At the HISS level, V_O in a-Ga-Zn-O (Ga:Zn = 1:5) (150-atom supercell, sample 1, E_F at the CBM, referenced to ½O₂) (remark: a learned potential made the glass; not checked against measurements) shows an E_form,min + E_mig (long-range), charge +2 of 5.36 eV.

At the r2SCAN+rVV10//rev-vdW-DF2 level, RhCl(PF3)2 adsorbed on Al/Rh-terminated RhAl(110) (remark: the same calculation in rev-vdW-DF2 missed its lab check on binding energies; some starts fell apart, so it may be short-lived) shows a harmonic ΔG_ads at 200 °C, 10 Pa of -1.96 eV, a harmonic ΔG_ads at 300 °C, 10 Pa of -1.69 eV and a harmonic ΔG_ads at 400 °C, 10 Pa of -1.41 eV.

According to hybrid DFT (HSE06), an N atom (bonded to 3 Si at 1.70 to 2.04 Å; 2.0 Å from the defect's centre; 1.8 Å into the amorphous Si3N4 from the interface at the N face (000-1) of Al0.25Ga0.75N) at a Si dangling bond (backed by three N) (charge -1; 1.0 Å into the amorphous Si3N4 from the interface at the N face (000-1) of Al0.25Ga0.75N) in a stack of Si₃N₄/Al₀.₂₅Ga₀.₇₅N structure with polar interfaces (remark: one small model of the interface) has a ground-state IAO charge of N of -1.07 e.

According to DFT (PBEsol), the band of the umbrella of SiH3 bonded to Si (one mode per cell) at the reacting site after the step Si2H6(g) → Si2H5* + H* (at the two atoms of one dimer (bare Si and bare Ge)) on otherwise hydrogen-saturated 2×1 silicon (001) surface (2.4 nm² surface cell) (remark: the product may have lower forms) has a harmonic vibrational frequency of 812 cm^-1.

According to LAK on r2SCAN geometries, an O atom (neighbours Ga at 1.85 Å (which has 3 O), Ga at 1.97 Å (6 O), Zn at 2.02 Å (4 O), Zn at 2.12 Å (4 O); 3.33 Å from the defect) at an O vacancy holding one H (charge 0; as H on metal; the missing O was bonded to 2 Ga and 1 Zn; nearest metals Zn at 1.9 Å, Ga at 2.0 Å, Ga at 2.0 Å, Zn at 2.5 Å and Ga at 3.3 Å) in amorphous gallium-zinc oxide (1:2 Ga:Zn) (remark: not checked against measurements; a learned potential made the glass; it may ionize in a larger cell; this form is never the stable one in HSE06) has a ¹⁷O isotropic hyperfine coupling constant of -47.2 MHz, an oxygen-17 principal hyperfine parameter A of smallest magnitude of -37.9 MHz, an intermediate-magnitude principal value of the ¹⁷O hyperfine tensor of -38.0 MHz and a principal value of A(¹⁷O) with the largest magnitude of -65.8 MHz.

According to r2SCAN+rVV10 with HSE06 band edges, H on Te's site in rhombohedral Sb2Te3 (R-3m) (on the 6c site with 3 Sb neighbours at a mean 3.00 Å, in the growth that favours it most, with chemical potentials relative to the elements of -0.71 eV for H and -0.22 eV for Te) (remark: an unsure finite-size correction; not checked against measurements) has a formation energy E_f of the defect with charge -1 for a Fermi level at the top of the valence band of 2.38 eV.

According to r2SCAN-D4//PBE0-D3(BJ), the gas-phase reaction BH2(CF3) → BH + CHF3 (remark: not checked against measurements; the program warned about an electronic state) has a ΔH^‡(298 K), single step of 381.7 kJ/mol.

At the DFT (PBEsol) level, O at an interstitial site in a stack of orthorhombic Hf₀.₅Zr₀.₅O₂ between two W(001) contacts (interface 1, 1.9 Å from the electrode's surface plane, 7.5×10¹³ /cm²) (remark: one site in one model; not checked against measurements) shows a defect formation energy for electrons exchanged with the electrode Fermi level, with respect to O₂ molecules of -4.91 eV.

At the ωB97M-V/SMD//B3LYP-D4 with no outer waters level, the displacement of H₂O from [Ir(NH₃)₅(H₂O)]³⁺ by NH₃ to form [Ir(NH₃)₆]³⁺ in aqueous solution (remark: this method missed its lab check; the method's mean absolute error on like measurements is 8.1 log units) shows a log stability constant (log₁₀ K) at 25 °C of 11.1 and a ΔG°_rxn(25 °C) of -63.4 kJ/mol.

According to r2SCAN + Boltzmann transport with a constant mean free path, the Sr-Al compound Sr₅Al₉ (R3̄m, No. 166) (r2SCAN-relaxed structure) (remark: this method missed its lab check; so anisotropic that a polycrystal's value can lie far from the mean) has a single-band carrier concentration at 295 K from the absolute value of the mean R_H of 1.20 ×10²² cm⁻³ and a ratio of Hall mobility to mean free path (in nm) at 295 K of 2.03 cm2/V·s.

At the hybrid DFT (HSE06) level, N on O's site next to interstitial H in monoclinic ZrO2 (P21/c) (charge +1, spin 1/2, on the O site with 3 Zr at a mean 2.09 Å, about C1 symmetry, nucleus: O with 3 Zr at 2.06 to 2.16 Å, 2.64 Å from the atom with the most spin) (remark: this charge is never the stable one) shows an oxygen-17 hyperfine interaction tensor eigenvalue closest to zero of -6.94 MHz, an intermediate-magnitude principal value of the ¹⁷O hyperfine tensor of -7.29 MHz, a principal component of A(¹⁷O) with the largest absolute value of -48.9 MHz and a core-polarisation term of the isotropic ¹⁷O HFCC of 11.7 MHz.

According to ωB97M-V//ωB97X-D3(BJ), gaseous SiF3I (name: trifluoroiodosilane) has an I 5p character of the added electron's orbital in the geometry-optimised anion of 32 %, a Si 3s character of the added electron's orbital in the geometry-optimised anion of 32 %, a Si 3p character of the added electron's orbital in the geometry-optimised anion of 17 %, a F 2p character of the added electron's orbital in the geometry-optimised anion of 11 %, an excess-electron MO fraction outside the free atoms' occupied AO shells (optimized anion) of 6 % and a r.m.s. radius of the attached electron's orbital in the geometry-optimised anion of 2.1 Å.

According to scalar-relativistic LDA, a free pair of neutral cadmium and platinum atoms (lowest-lying state found, measured from the free-atom dissociation limit) (remark: not checked against measurements; lacks spin-orbit coupling, which matters here) has an interatomic potential energy U(r) at r = 1.8 Å of 5.595 eV, an interatomic potential energy U(r) at r = 2 Å of 0.258 eV, an interatomic potential energy U(r) at r = 2.2 Å of -1.656 eV and an interatomic potential energy U(r) at r = 2.4 Å of -2.076 eV.

According to HSE06 on r2SCAN geometries, an O atom (bonded to 2 Ga and 1 Zn; 2.64 Å from the defect) at an O vacancy (charge +2; the missing O was bonded to 2 In and 1 Zn; nearest metals Zn at 2.1 Å, In at 2.2 Å, In at 2.4 Å, Ga at 3.1 Å and Ga at 3.4 Å) in amorphous InGaZnO4 (remark: such values missed their lab check; a learned potential made the glass) has an electric quadrupole coupling constant C_Q of the O-17 nucleus of 4.60 MHz.

According to r2SCAN-D4/SMD//B3LYP-D4, the aqueous cleavage of the In-O bond of In(OH)2(H2O)-OSn(OH)3 (a cluster model of an oxide of In, Ga, Zn or Sn, such as IGZO or ITO) by F⁻ (microsolvated by 3 extra waters, 1 mol/L etchant, metal binds the entering ligand first) (remark: this method missed its lab check; includes the metal's uptake of water; the metal may hold too few waters; forms with a further bridge, which can be much lower, were left out) has a ΔG(separated reactants → reactant complex) at 25 °C of -97.4 kJ/mol, a ΔG_TS1 relative to the sum of the isolated reactants (In–F bond making, T = 25 °C) of -71.6 kJ/mol, a Gibbs free energy of the intermediate (bond intact, new non-water ligand on the metal) relative to the separated reactants at 25 °C of -110.7 kJ/mol, a Gibbs energy of the In–O cleavage transition state (TS2) at 25 °C measured from the reactants at infinite separation of -76.8 kJ/mol and a G_rel of the product complex (25 °C, reference: infinitely separated reactants) of -89.1 kJ/mol.

According to ωB97X-D3(BJ), gaseous SnH2 (name: tin dihydride) has a distance between the central Sn atom and a coordinating H atom of 1.763 Å and an angle subtended at Sn by two H atoms of 91 degrees.

According to CCSD(T)//ωB97X-D3(BJ), the Cl-loss channel forming MoS⁻ in DEA to gaseous MoSCl (remark: not checked against measurements; some of this molecule's thresholds have a large triples correction) has a thermochemical threshold E_th(0 K) of 2.97 eV.

At the r2SCAN+rVV10 level, h-BN-like ZnO with 41.7% Mg substitution on the cation sublattice, layers constrained to be planar (zero stress, one Zn₂₈Mg₂₀O₄₈ special quasirandom structure (SQS)) shows a Q_Bader(Zn), mean of 1.30 e, a Q_Bader(Mg), mean of 1.74 e and a Q_Bader(O), mean of -1.48 e.

At the LAK on r2SCAN geometries level, Al-doped SiGe (F-43m, 2.2×10²⁰ cm⁻³, 0.926% of Si sites substituted) (ordered alloy phase, periodic dopants in the neutral charge state, undoped r2SCAN lattice vectors, spin-orbit effects omitted) (remark: not checked against measurements) shows a distance of the Fermi level below the top of the valence band when as many holes are added to the undoped host's rigid bands of 0.134 eV and a rigid-band DOS at E_F of the host at the same p-type carrier concentration of 2.5e+21 per eV per cm³.

At the r2SCAN (VASP) level, Te on Ge's site at the extrinsic stacking fault on (111) in Ge (Fd-3m) (charge 0, relative to its site in the bulk) (remark: not checked against measurements; the reference site may not be converged; a lower structure may be missing) shows a site energy at 1.2 Å from the fault center (cubic stacking) of -0.239 eV, a site energy at 2.0 Å from the fault center (hexagonal stacking) of -0.184 eV, a site energy at 4.5 Å from the fault center (hexagonal stacking) of -0.146 eV, a site energy at 5.3 Å from the fault center (cubic stacking) of -0.240 eV and a site energy at 8.6 Å from the fault center (cubic stacking) of -0.064 eV.

According to CCSD(T)//PBE0-D3(BJ), the gas-phase reaction SiCl4(CO) → SiCl4 + CO (remark: not checked against measurements; a ligand is only loosely held) has a bond-breaking enthalpy at 298 K of 0.8 kJ/mol.

At the rev-vdW-DF2//r2SCAN+rVV10 level, the reaction Ni* + BCl3(g) → [1 B in Ni's place, with 1 Cl adsorbed]* + NiCl2(g) at a top Ni atom (originally bonded to 5 O) on adsorbate-free NiO(100) (1.38 nm² supercell) (remark: not checked against measurements) shows a ΔE_rxn of the conversion of -0.28 eV.

According to binary-encounter-Bethe (BEB) theory on Hartree-Fock orbitals with an ωB97M-V threshold, gaseous ICl (name: iodine monochloride) (remark: not checked against measurements) has a Maxwellian electron-impact ionization rate coefficient at T_e = 2 eV of 3.5e-16 m³/s, a Maxwellian electron-impact ionization rate coefficient at T_e = 3 eV of 2.6e-15 m³/s, a Maxwellian electron-impact ionization rate coefficient at T_e = 5 eV of 1.5e-14 m³/s and a Maxwellian electron-impact ionization rate coefficient at T_e = 10 eV of 7e-14 m³/s.

At the transition-state theory on ωB97M(2)//PBE0-D3(BJ) level, the gas-phase reaction InH2(NH2) → InH + NH3 (remark: not checked against measurements) shows a base-10 logarithm of the high-pressure limiting rate constant (in s⁻¹) at 200 °C of -10.9, a base-10 logarithm of the high-pressure limiting rate constant (in s⁻¹) at 300 °C of -6.6 and a base-10 logarithm of the high-pressure limiting rate constant (in s⁻¹) at 400 °C of -3.6.